Computed values

In2Ga2AlAs3P2 (space group No. 8); WC; calculated band gap 0.51 eV